Simulation summary

| formula | space group | case | functional | remark | result | experiment |
|---|---|---|---|---|---|---|
| Ti2Co3Cu3 | Fmmm | - | PBEsol | - | density of states within about 0.4 eV of the Fermi level 0.514 states/eV per atom; highest zone-centre vibration of the computed cell 313.9 cm⁻¹ | - |
| orthorhombic Au8AgIn2 | #71 | - | HSE06 | - | calculated band gap 0.00 eV | - |
| Mg5LaAg4 | P4/mmm | (101) surface, 9.7 Å film | r²SCAN | - | mean distance to the nearest neighbour 2.860 Å; distance between the film's outermost nuclei 8.949 Å; shortest distance between two atoms 2.749 Å | - |
| rhombohedral RuTlF6 | #166 | - | SCAN+rVV10 | - | hole mass (harmonic mean over directions) 2.867 m_e; largest spin moment on one atom 2.146 μB | - |
| zinc blende CdS | - | - | PBEsol | - | calculated widest gap near the Fermi level 0.999 eV; calculated gap between filled and empty levels 0.999 eV | band gap 2.4 eV (zincblende, 300 K, direct) |
| trigonal GaAlPAs | #156 | - | GW (G0W0 from r²SCAN) | - | calculated smallest direct gap 2.172 eV | - |
| monoclinic PtNi5GeSi5 | #6 | neutral nickel vacancy defect (Vac_Ni) (site 1 of 5), 24-atom cell | PBEsol | - | density of states within about 0.4 eV of the Fermi level 0.296 states/eV per atom | - |
| Pd2AgTe4 | I41/amd | Se substituting for Te, 1 in 16 | r²SCAN | - | lattice constant a 8.079 Å; lattice constant c 11.43 Å; mean distance from the doped site to its 4 nearest neighbours 2.610 Å; change in volume per atom -1.148 % | - |
| trigonal Sr3Pt | #149 | silver incorporated on the platinum sublattice (Ag_Pt), 1 in 6 | AM05 | - | density of states within about 0.4 eV of the Fermi level 0.675 states/eV per atom | - |
| AlB2-type YB2 | - | (10-11)-oriented surface, 20.5 Å film | HSE06 | - | work function 3.21 eV | - |
| NiSiP2 | P3m1 | Sb substituting for Si, 1 in 9 | PBEsol | - | substitution energy 1.22 eV | - |
| Ni6InSn | P-6m2 | neutral Ni vacancy (site 2 of 2), 24-atom cell | LAK | - | density of states within about 0.4 eV of the Fermi level 1.008 states/eV per atom | - |
| two-layer pseudowollastonite (CaSiO3) | #15 | niobium incorporated on the silicon sublattice (Nb_Si) (site 1 of 2), 1 in 6 | r²SCAN | doubtful: two programs disagree under PBEsol | substitution energy 3.10 eV | - |
| rhombohedral CoPt2Cu | #166 | - | EAM (force field) | - | elastic constant C44 51.69 GPa; Poisson's ratio (Hill average) 0.374; longitudinal speed of sound in a polycrystal 4.172 km/s; transverse speed of sound in a polycrystal 1.871 km/s; elastic Debye temperature 268.2 K | - |
| L12 TaCo3 | - | beryllium incorporated on the cobalt sublattice (Be_Co), 4.17% Be | vdW-DF-cx | - | density of states within about 0.4 eV of the Fermi level 1.020 states/eV per atom | - |
| cubic Fe3Si | #225 | tin incorporated on the iron sublattice (Sn_Fe) (next to 8 Fe), 1 in 24 | PBEsol+DMFT | - | largest lasting moment of a d shell in the paramagnet 2.396 μB; largest instantaneous moment of a d shell 2.646 μB | - |
| orthorhombic Sb2Se3 | Pnma | - | PET-OMat-S+D3(BJ) (machine-learned potential) | - | formation energy -0.27 eV/atom | formation enthalpy -127.6 kJ/mol (orthorhombic, 298 K) |
| orthorhombic SnS | #36 | isolated sheet, 3 layers | HISS | - | electron affinity 3.18 eV | SnS (Pnma): electron affinity 3.65 eV (single crystal, 300 K, XPS and IPES) |
| monoclinic CrPd2Au6 | #12 | - | r²SCAN | not the ground state | volume 16.7 Å³/atom | - |
| orthorhombic SrCaAuSi3 | #69 | antimony incorporated on the silicon sublattice (Sb_Si) (site 1 of 2), 1 in 12 | HSE12s | - | density of states within about 0.4 eV of the Fermi level 0.199 states/eV per atom | - |
| monoclinic TaAs2 | #12 | - | r²SCAN+SOC | - | calculated band gap 0.00 eV | - |
| orthorhombic SrZrO3 | #62 | - | PBEsol+U | - | calculated widest gap near the Fermi level 3.696 eV; calculated gap between filled and empty levels 3.696 eV | - |
| Ca3AgGa3Sn2 | P-62m | (10-10) surface, 6.3 Å film | r²SCAN | - | surface energy 0.86 J/m2 | - |
| tetragonal Ru2PtNiAl4 | #123 | (110)-oriented surface, 10.6 Å film | HSE12 | doubtful: it includes the strain energy of another functional's geometry | surface energy 2.17 J/m2 | - |